First-principles data

compound; symmetry; system; method; remark; result; measured
Zn2NCl; P3m1; C incorporated on the N sublattice, +2% biaxial strain in the (0001) plane (indexed on the ordered cell), 11.1% C doping; PBE+D3(BJ); doubtful: the moment doesn't fit the electron count, so bands are partly filled on this k-mesh; "cell spin magnetic moment 0.556 μ_B; max. atomic spin moment ms 0.089 μ_B"; -
CaMgCo4S8; F-43m; -; DFT-LDA; -; average electron effective mass 0.39 m_0; -
zinc monoselenide; -; (110) surface, 8.0 Å thick; HSE06@PBE; -; IP 6.37 eV; ionisation energy 6.82 eV ((110) face, photothreshold)
MgGeSi2O6; R3; 2D form, 2 layers thick; DFT-LDA; doubtful; electron affinity (EA) 1.10 eV; -
scheelite-type lead tungsten oxide; I41/a; (001) surface, 6.0 Å thick; PBE0@PBE; -; IP 8.44 eV; -
HfTi3O8; Immm; neutral Hf-on-Ti antisite (site 2 of 2), 36-atom cell, from the pure elements; GGA-PBE; -; ΔEf -0.97 eV; -
InAlSb2; P3m1; (11-20) surface, 4.5 Å thick; optB88-vdW; -; IP 5.26 eV; -
HgZnTe2; P3m1; (11-20) surface, 9.0 Å thick; GGA-PBE; -; computed VBM–CBM gap 1.20 eV; -
InGa6As2Sb5; R3m; -; vdW-DF-cx; -; near-Fermi-level density of states (DOS, window half-width ≈ 0.4 eV) 0.048 states/eV per atom; -
CdZnO2; P-4m2; neutral vacancy on the O sublattice, biaxially strained by -2.4% in the (001) plane (ordered-cell indices), supercell of 32 atoms, chemical potentials of the pure elements; GGA-PBEsol; -; ΔEf 2.74 eV; -
germanium; -; (001) surface, 14.4 Å thick hydrogen-passivated film; GGA-PBE; -; electron affinity (EA) 3.99 eV; -
SnGeS4; I41/a; -; PBE+D3(BJ); -; bulk elastic modulus 29 GPa; -
TiGe2O6; C2; -; RPBE; -; computed VBM–CBM gap 4.15 eV; -
PtNiGe2; P21/m; (010) surface, 7.2 Å thick; GGA-PBEsol; -; "⟨dNN⟩ 2.366 Å; distance between the top and bottom atomic planes of the slab 5.499 Å; minimum atomic pair distance r_min 2.303 Å"; -
zinc zirconate; R3c; -; GGA-PBEsol; -; average electron effective mass 0.49 m_0; -
MoGeSi; I4mm; (110) surface, 11.5 Å film; GGA-PBEsol; -; "⟨dNN⟩ 2.567 Å; distance between the top and bottom atomic planes of the slab 9.379 Å; minimum atomic pair distance r_min 2.498 Å"; -
TaNb2P3; Cc; (010) surface, 14.1 Å film; WC; -; work function Φ 3.88 eV; -
barium dichloride; -; (10-10)-cut slab, roughly 14 Å in thickness, outermost Cl sites occupied by I; r²SCAN; -; IP 6.67 eV; -
tetragonal tungstia; P4/ncc; (100) surface, 5.2 Å thick; r²SCAN; -; "⟨dNN⟩ 1.754 Å; distance between the top and bottom atomic planes of the slab 4.843 Å; minimum atomic pair distance r_min 1.695 Å"; -
TaTi3Si4; Pmmm; neutral Ti on the Si site (site 2 of 2), pure-element reservoirs, 32-atom supercell; r²SCAN; -; ΔEf 0.38 eV; -
In2SeS; Cm; 2D form, 2 layers thick; SevenNet-l3i5+D3(BJ) (machine-learned potential); -; energy of cleavage 0.27 J/m2; -
wurtzite AlP; P63mc; (10-10) surface, 13.5 Å film; rSCAN; -; IP 6.00 eV; -
orthorhombic ruthenium diboride; -; (100) surface, 7.1 Å thick; WC; doubtful: it includes the strain energy of another functional's geometry; γ_surf 2.89 J/m2; -
CuAlCr4S8; I-4m2; Co incorporated on the Cr sublattice, substituted fraction x = 1/8; GGA-PBE; -; "cell spin magnetic moment 21 μ_B; max. atomic spin moment ms 2.673 μ_B"; -
Al2PAs; Pmn21; (110) surface, 3.4 Å thick; HSE06@PBE; -; computed min. direct gap 3.480 eV; -
PtNiSiGe; P21; (100) surface, 10.8 Å thick; DFT-LDA; -; γ_surf 1.97 J/m2; -
double perovskite MgLa2TiO6; -; (010) surface, 11.1 Å thick; DFT-LDA; -; computed VBM–CBM gap 2.92 eV; -
SnSSe; Imma; (110) surface, 5.3 Å thick; GGA-PBEsol; -; electron affinity (EA) 4.70 eV; -
natisite-type lithium titanosilicate; -; neutral vacancy on the Si sublattice, pure-element reservoirs, 36-atom supercell; GGA-PBEsol; -; ΔEf 14.98 eV; -
DyLaRu6B4; P6/mmm; -; GGA-PBE; -; "near-Fermi-level density of states (DOS, window half-width ≈ 0.4 eV) 1.412 states/eV per atom; spin polarisation near the Fermi level -45.02 %; max. atomic spin moment ms 4.713 μ_B"; -
rhombohedral germanium(II) telluride; -; (11-20) surface, 8.4 Å thick; r²SCAN; -; IP 4.90 eV; -
Na4Ag4SeSTe2; I4mm; Mn incorporated on the Ag sublattice, substituted fraction x = 1/8; GGA-PBEsol; -; "a-axis lattice constant 6.106 Å; c-axis length 14.61 Å; average nearest-neighbor distance at the 10-coordinate dopant site 2.943 Å; relative change in volume per atom 0.667 %"; -